Computed values

- isolated Mn adatom on Cu(110) under 1.5% biaxial compressive strain: transition-state theory on RPBE with r2SCAN+rVV10's prefactor (remark: not checked against measurements; only a scale, as the barrier is under 3 kT) single-path hopping rate in the most favourable direction at 400 °C 1.6e+11 s⁻¹
- a single Si adatom on Ru(10-10): transition-state theory on RPBE with PBEsol's prefactor (remark: the same calculation in r2SCAN+rVV10 missed its lab check on barriers; the program warned about an electronic state; the slab's magnetism may be an artefact) single-path hopping rate in the most favourable direction at 25 °C 3300 s⁻¹, single-path hopping rate in the most favourable direction at 100 °C 250000 s⁻¹, single-path hopping rate in the most favourable direction at 250 °C 3.5e+07 s⁻¹, single-path hopping rate in the most favourable direction at 400 °C 5.4e+08 s⁻¹
- W single adatom on one-layer WSe2, 1.5% biaxial stretch: transition-state theory on PBEsol with r2SCAN+rVV10's prefactor (remark: the same calculation in r2SCAN+rVV10 missed its lab check on barriers; a closer site of lower spin may have been missed; the adatom is metastable, as it's lower once it enters or rearranges the surface) single-path hopping rate in the most favourable direction at 25 °C 12000 s⁻¹, single-path hopping rate in the most favourable direction at 100 °C 640000 s⁻¹, single-path hopping rate in the most favourable direction at 250 °C 6.1e+07 s⁻¹, single-path hopping rate in the most favourable direction at 400 °C 7.6e+08 s⁻¹
- single antimony atom on the (111) face of aluminum: transition-state theory on r2SCAN+rVV10 (remark: this method missed its lab check on barriers) single-path hopping rate in the most favourable direction at 25 °C 5.1e+08 s⁻¹, single-path hopping rate in the most favourable direction at 100 °C 2.7e+09 s⁻¹, single-path hopping rate in the most favourable direction at 250 °C 1.8e+10 s⁻¹, single-path hopping rate in the most favourable direction at 400 °C 5.2e+10 s⁻¹
- a single Pb adatom on monolayer 1T-PtS2: transition-state theory on HSE06//r2SCAN+rVV10 with r2SCAN+rVV10's prefactor (remark: the same calculation in r2SCAN+rVV10 missed its lab check on barriers; the program warned about an electronic state; may depend on the cell and k-mesh; assumes that the spin changes freely along the path; only a scale, as the barrier is under 3 kT) single-path hopping rate in the most favourable direction at 400 °C 8.7e+10 s⁻¹
- isolated Mn adatom on W(110) under 1.5% biaxial compressive strain: transition-state theory on PBEsol with r2SCAN+rVV10's prefactor (remark: not checked against measurements) single-path hopping rate in the most favourable direction at 25 °C 220000 s⁻¹, single-path hopping rate in the most favourable direction at 100 °C 5.8e+06 s⁻¹, single-path hopping rate in the most favourable direction at 250 °C 2.4e+08 s⁻¹, single-path hopping rate in the most favourable direction at 400 °C 1.9e+09 s⁻¹
- isolated V adatom on clean β-Mo2N(001): transition-state theory on r2SCAN+rVV10 with rev-vdW-DF2's prefactor (remark: this method missed its lab check on barriers; the slab's magnetism may be an artefact) single-path hopping rate in the most favourable direction at 25 °C 13000 s⁻¹, single-path hopping rate in the most favourable direction at 100 °C 660000 s⁻¹, single-path hopping rate in the most favourable direction at 250 °C 5.7e+07 s⁻¹, single-path hopping rate in the most favourable direction at 400 °C 6.9e+08 s⁻¹
- single zirconium atom on the (111) face of gold: transition-state theory on PBEsol with r2SCAN+rVV10's prefactor (remark: the same calculation in r2SCAN+rVV10 missed its lab check on barriers; the adatom is metastable, as it's lower once it enters or rearranges the surface) single-path hopping rate in the most favourable direction at 25 °C 1.5e+11 s⁻¹
- a single W adatom on Pt(111) under 3% of biaxial tension: transition-state theory on r2SCAN+rVV10 with PBEsol's prefactor (remark: not checked against measurements; the adatom is metastable, as it's lower once it enters or rearranges the surface; the slab's magnetism may be an artefact) single-path hopping rate in the most favourable direction at 25 °C 200 s⁻¹, single-path hopping rate in the most favourable direction at 100 °C 24000 s⁻¹, single-path hopping rate in the most favourable direction at 250 °C 5.5e+06 s⁻¹, single-path hopping rate in the most favourable direction at 400 °C 1.1e+08 s⁻¹
- single titanium atom on the (110) face of rhodium: transition-state theory on RPBE with PBEsol's prefactor (remark: the same calculation in r2SCAN+rVV10 missed its lab check on barriers; the adatom is metastable, as it's lower once it enters or rearranges the surface; only a scale, as the barrier is under 3 kT) single-path hopping rate in the most favourable direction at 25 °C 1.1e+11 s⁻¹, single-path hopping rate in the most favourable direction at 100 °C 1.9e+11 s⁻¹, single-path hopping rate in the most favourable direction at 250 °C 3.5e+11 s⁻¹, single-path hopping rate in the most favourable direction at 400 °C 4.8e+11 s⁻¹
- a single Sb adatom on bare WC(0001), ending in W: transition-state theory on RPBE with r2SCAN+rVV10's prefactor (remark: the same calculation in r2SCAN+rVV10 missed its lab check on barriers) single-path hopping rate in the most favourable direction at 25 °C 75000 s⁻¹, single-path hopping rate in the most favourable direction at 100 °C 2.2e+06 s⁻¹, single-path hopping rate in the most favourable direction at 250 °C 1.1e+08 s⁻¹, single-path hopping rate in the most favourable direction at 400 °C 9e+08 s⁻¹
- a single Au adatom on Ti(0001) under 1.5% of biaxial compression: transition-state theory on PBEsol (remark: not checked against measurements; the program warned about an electronic state; only a scale, as the barrier is under 3 kT) single-path hopping rate in the most favourable direction at 250 °C 1.7e+11 s⁻¹, single-path hopping rate in the most favourable direction at 400 °C 2.9e+11 s⁻¹
- single aluminum atom on the (110) face of vanadium: transition-state theory on PBEsol (remark: the same calculation in r2SCAN+rVV10 missed its lab check on barriers; only a scale, as the barrier is under 3 kT) single-path hopping rate in the most favourable direction at 25 °C 2.1e+11 s⁻¹, single-path hopping rate in the most favourable direction at 100 °C 3.5e+11 s⁻¹, single-path hopping rate in the most favourable direction at 250 °C 6.3e+11 s⁻¹, single-path hopping rate in the most favourable direction at 400 °C 8.8e+11 s⁻¹
- single Co adatom on Mo(110) with Zn in a quarter of its top layer: transition-state theory on RPBE with r2SCAN+rVV10's prefactor (remark: not checked against measurements; the added element's arrangement is assumed) single-path hopping rate in the most favourable direction at 25 °C 0.036 s⁻¹, single-path hopping rate in the most favourable direction at 100 °C 21 s⁻¹, single-path hopping rate in the most favourable direction at 250 °C 31000 s⁻¹, single-path hopping rate in the most favourable direction at 400 °C 1.8e+06 s⁻¹
- a single Sn adatom on Zr(0001): transition-state theory on RPBE with PBEsol's prefactor (remark: the same calculation in r2SCAN+rVV10 missed its lab check on barriers; the program warned about an electronic state; the slab's magnetism may be an artefact) single-path hopping rate in the most favourable direction at 25 °C 2.8e+10 s⁻¹, single-path hopping rate in the most favourable direction at 100 °C 6.2e+10 s⁻¹
- Al adatom on bare MgO(100): transition-state theory on r2SCAN+rVV10 (remark: this method missed its lab check on barriers) single-path hopping rate in the most favourable direction at 25 °C 50000 s⁻¹, single-path hopping rate in the most favourable direction at 100 °C 1.9e+06 s⁻¹, single-path hopping rate in the most favourable direction at 250 °C 1.2e+08 s⁻¹, single-path hopping rate in the most favourable direction at 400 °C 1.2e+09 s⁻¹
- Hf adatom on single-layer 1T-SnS2: transition-state theory on PBEsol (remark: the same calculation in r2SCAN+rVV10 missed its lab check on barriers; the prefactor is assumed, and may be tenfold off) single-path hopping rate in the most favourable direction at 25 °C 0.15 s⁻¹, single-path hopping rate in the most favourable direction at 100 °C 100 s⁻¹, single-path hopping rate in the most favourable direction at 250 °C 190000 s⁻¹, single-path hopping rate in the most favourable direction at 400 °C 1.3e+07 s⁻¹
- N adatom on bare RuAl(110): transition-state theory on rev-vdW-DF2 (remark: the same calculation in r2SCAN+rVV10 missed its lab check on barriers) single-path hopping rate in the most favourable direction at 25 °C 9.5e-08 s⁻¹, single-path hopping rate in the most favourable direction at 100 °C 0.00097 s⁻¹, single-path hopping rate in the most favourable direction at 250 °C 36 s⁻¹, single-path hopping rate in the most favourable direction at 400 °C 12000 s⁻¹
- single manganese atom on the (0001) face of zinc: transition-state theory on RPBE with r2SCAN+rVV10's prefactor (remark: the same calculation in r2SCAN+rVV10 missed its lab check on barriers; the search for paths was incomplete; a saddle lies slightly off the traced path; functionals disagree on its spin; only a scale, as the barrier is under 3 kT) single-path hopping rate in the most favourable direction at 250 °C 1.3e+11 s⁻¹, single-path hopping rate in the most favourable direction at 400 °C 2.3e+11 s⁻¹
- a single Pb adatom on Pd(111): transition-state theory on PBEsol (remark: the same calculation in r2SCAN+rVV10 missed its lab check on barriers) single-path hopping rate in the most favourable direction at 25 °C 1.6e+10 s⁻¹, single-path hopping rate in the most favourable direction at 100 °C 3.7e+10 s⁻¹
- isolated Co adatom on Co-doped Ta(110) (25% substitution in the first layer): transition-state theory on RPBE with PBEsol's prefactor (remark: not checked against measurements; it's partly embedded in the top layer; functionals disagree on its spin; the slab's magnetism may be an artefact; the added element's arrangement is assumed) single-path hopping rate in the most favourable direction at 25 °C 3.4e-05 s⁻¹, single-path hopping rate in the most favourable direction at 100 °C 0.098 s⁻¹, single-path hopping rate in the most favourable direction at 250 °C 850 s⁻¹, single-path hopping rate in the most favourable direction at 400 °C 130000 s⁻¹
- lone Zn atom adsorbed on H-covered Ge(100)-2×1 (two H per dimer, one on each Ge atom): transition-state theory on rev-vdW-DF2 with r2SCAN+rVV10's prefactor (remark: the same calculation in r2SCAN+rVV10 missed its lab check on barriers) single-path hopping rate in the most favourable direction at 25 °C 1.2e+11 s⁻¹
- one Pd adatom on 4H-polytype SiC(0001) with every top Si capped by one H: transition-state theory on PBEsol with r2SCAN+rVV10's prefactor (remark: the same calculation in r2SCAN+rVV10 missed its lab check on barriers) single-path hopping rate in the most favourable direction at 25 °C 2.2e+10 s⁻¹, single-path hopping rate in the most favourable direction at 100 °C 5.7e+10 s⁻¹
- Ni adatom on single-layer 1T-HfSe2: transition-state theory on PBEsol with r2SCAN+rVV10's prefactor (remark: the same calculation in r2SCAN+rVV10 missed its lab check on barriers) single-path hopping rate in the most favourable direction at 25 °C 1.1e-05 s⁻¹, single-path hopping rate in the most favourable direction at 100 °C 0.037 s⁻¹, single-path hopping rate in the most favourable direction at 250 °C 380 s⁻¹, single-path hopping rate in the most favourable direction at 400 °C 63000 s⁻¹